Q: What does DFT (PBEsol) give for orthorhombic ordered AlAs0.25Sb0.75 in Amm2, orthorhombic?
A: The lowest optical phonon at the zone centre (negative if imaginary) is 46.32 cm⁻¹.

Q: What does GFN1-xTB (tight binding) give for WMo3S8 in Imm2 (+1% biaxial strain in the (010) plane) (remark: doubtful: it relaxed to a cell whose proportions differ from the given one's by over 8%)?
A: The mean electron effective mass is 0.80 m_e.

Task: estimate the r2SCAN meta-GGA result for L11 PtCu (lattice fixed to that of NiPt) (remark: doubtful).
Answer: density of states within about 0.2 eV of the Fermi level 0.385 states/eV per atom

Task: estimate the DFT (PBEsol) result for monoclinic Nb6C5.
Answer: density of states within about 0.4 eV of the Fermi level 0.344 states/eV per atom

Q: What does SevenNet-l3i5 (machine-learned potential) give for Fe2RuZn in Fm-3m?
A: The formation energy is 0.09 eV/atom.

Q: What does SevenNet-0+D3(BJ) (machine-learned potential) give for rhombohedral strontium aluminum titanium oxide SrAl2TiO6 in R32, rhombohedral (pressure: 2.5 GPa)?
A: The volume is 10.0 Å³/atom.

Task: estimate the DFT (PBEsol) result for anti-ThCr2Si2-type Er2BiO2 in I4/mmm (remark: doubtful).
Answer: density of states within about 0.2 eV of the Fermi level 2.684 states/eV per atom

Q: What does DFT (PBE) give for trigonal NbSi7C8 in P3m1, trigonal (remark: doubtful: it includes the strain energy of another functional's geometry)?
A: The formation energy is -0.13 eV/atom.

Task: estimate the DFT (PBEsol) result for orthorhombic NiGe in Pnma (+0.8% uniaxial strain along [100]).
Answer: longest distance from Ge to its first shell of neighbours 2.486 Å and mean transverse strain -0.289 %

Q: What does PET-OMat-S (machine-learned potential) give for orthorhombic ordered Ta1.5Nb1.5Sn in Pmm2, orthorhombic (-1% uniaxial deformation along [100])?
A: The energy relative to the unstrained cell is 0.851 meV/atom and the uniaxial stress, positive in tension is -1.473 GPa.

Q: What does LDA (VWN) give for PbWS2Se2 in P2/m (remark: doubtful)?
A: The density of states within about 0.2 eV of the Fermi level is 0.336 states/eV per atom.

Q: What does DFT (PBEsol) give for Al6As2PSb3 in Cm (+0.75% shear strain between [100] and [010])?
A: The calculated smallest direct gap is 0.369 eV.

Task: estimate the DFT-LDA result for orthorhombic intermetallic AuIn3 in Immm, orthorhombic (remark: doubtful).
Answer: mean Fermi velocity 11.17 10⁵ m/s

Task: estimate the PET-MAD-S 1.6 (machine-learned potential) result for rhombohedral intermetallic Pt2Cd3Sn in R3m, rhombohedral (remark: without LO-TO splitting).
Answer: highest zone-center phonon frequency 155 cm-1

Task: estimate the DFT (PBEsol) result for orthorhombic GaLuPAs in Pmm2, orthorhombic.
Answer: lowest optical phonon at the zone centre (negative if imaginary) 47.34 cm⁻¹

Task: estimate the DFT (PBEsol) result for monoclinic titanium tungsten oxide TiWO5 in Pm, monoclinic ((001) in-plane biaxial strain of -2%).
Answer: hole mass (harmonic mean over directions) 1.820 m_e and mean in-plane stress, positive in tension -8.543 GPa